Simulation summary

Calculations on rhombohedral AuCuSO [R3m] with HSE yield a calculated VBM–CBM gap of 0.0 eV. Calculations on tetragonal NbTaGe [I4/mmm] with LDA yield a calculated VBM–CBM gap of 0.0 eV. Calculations on monoclinic NaLa2TlSe4 [P2/m] with PBE0 yield a calculated VBM–CBM gap of 2.7 eV. With HSE06+D3(BJ), we obtain for orthorhombic CuSn3Zn2O6 [Cmm2] a calculated VBM–CBM gap of 1.5 eV. With GGA-PBEsol, we obtain for orthorhombic LaTaO4 a calculated VBM–CBM gap of 3.3 eV. With r2SCAN+D3(BJ)-ATM, we obtain for orthorhombic Mg4Sn3S7 [Imm2] (at 1 GPa) a calculated VBM–CBM gap of 0.3 eV. With rev-vdW-DF2, we obtain for hexagonal GeSb4Te7 [P-3m1] (+2.25% shear strain between [11-20] and [1-100]) a calculated VBM–CBM gap of 0.0 eV. In experiments on GeSb4Te7 (amorphous), the optical gap is 0.5 eV (film, optical transmission). With PBEsol+SOC, we obtain for tetragonal Ca2SbH [P4/nmm] a calculated VBM–CBM gap of 0.3 eV. Calculations on tetragonal MgMnRu4Ga2 [P4/mmm] (at 7.5 GPa) with GGA-PBEsol yield a calculated VBM–CBM gap of 0.0 eV. Calculations on monoclinic Mo3TiSe4Te4 [Pm] with HSE yield a calculated VBM–CBM gap of 0.0 eV. Calculations on monoclinic Ag2HgSiSe3Te [Cm] (-0.75% biaxial strain in the (010) plane) with r²SCAN yield a calculated VBM–CBM gap of 0.3 eV. Calculations on rhombohedral Ba2LaTaO6 [R-3] (-1.5% biaxial strain in the (11-20) plane) with r2SCANh (remark: doubtful: the cells may differ in a second way, such as a distortion that only some of them made, so their differences needn't come from the stated change) yield a calculated VBM–CBM gap of 5.0 eV. Calculations on triclinic NaMnPO5 [P-1] (+3% shear strain between [001] and [010]) with HSE yield a calculated VBM–CBM gap of 2.4 eV. With HSE, we obtain for rhombohedral KBiSeTe [R3m] a calculated VBM–CBM gap of 1.7 eV. With DD-r2SCANH, we obtain for double perovskite Ba2InNbO6 a calculated VBM–CBM gap of 5.9 eV. Calculations on BaHfSe3 [P63/mmc] with HSE12s yield a calculated VBM–CBM gap of 0.2 eV. Calculations on cubic K2CoF6 [Fm-3m] with GGA-PBEsol yield a calculated VBM–CBM gap of 0.0 eV. Calculations on monoclinic Hf4Co3Au [Pm] with HSE yield a calculated VBM–CBM gap of 0.0 eV. Calculations on hexagonal Mo2Al2C [P63/mmc] (on the lattice of Mo2Ga2C) with GGA-PBEsol yield a calculated VBM–CBM gap of 0.0 eV. Calculations on alpha-NbO2 [I41/a] (+1% biaxial strain in the (001) plane) with r²SCAN yield a calculated VBM–CBM gap of 0.6 eV. As measured, unstrained NbO2 (I41/a) has a band gap of 0.88 eV. Calculations on tetragonal NaBrF [I4/mmm] (on the lattice of NaClF) with SCAN yield a calculated VBM–CBM gap of 1.0 eV. Calculations on monoclinic BaSiS3 [C2/m] (on the lattice of BaSiSe3) with HSE yield a calculated VBM–CBM gap of 3.9 eV. Calculations on orthorhombic WIr2Co [Ama2] with rMS-RPBEl yield a calculated VBM–CBM gap of 0.0 eV. With r2SCAN+D3(BJ), we obtain for rhombohedral CB4Cl6O [R3m] (at 1 GPa) a calculated VBM–CBM gap of 4.4 eV. Calculations on Cd3AlGa2Bi3Te3 [Cm] (Cm order with 56% unlike pairs) with r²SCAN yield a calculated VBM–CBM gap of 0.0 eV. With r²SCAN, we obtain for HfWMn4 [F-43m] a calculated VBM–CBM gap of 0.0 eV. With r²SCAN, we obtain for SrBi2O6 [P-31m] (at 5 GPa) a calculated VBM–CBM gap of 1.8 eV. Experiment gives SrBi2O6 (PbSb2O6 type, P-31m) at ambient pressure a band gap of 1.93 eV. Calculations on thortveitite-type In2Ge2O7 [C2/m] with PBE0 yield a calculated VBM–CBM gap of 4.5 eV. Experiment gives it a band gap of 4.43 eV. Calculations on orthorhombic Y3TaO7 [Cmcm] (-2% biaxial strain in the (010) plane) with HSE yield a calculated VBM–CBM gap of 5.0 eV. With SOGGA, we obtain for rhombohedral ordered Hg0.4Cd0.6S0.8Te0.2 [R3m] a calculated VBM–CBM gap of 0.0 eV. Calculations on trigonal CuPdAu7 [P-31m] with r²SCAN yield a calculated VBM–CBM gap of 0.0 eV. Calculations on tetragonal CoGaGe [P4/nmm] (+2.4% biaxial strain in the (001) plane) with PBEsol+DMFT yield a calculated VBM–CBM gap of 0.0 eV.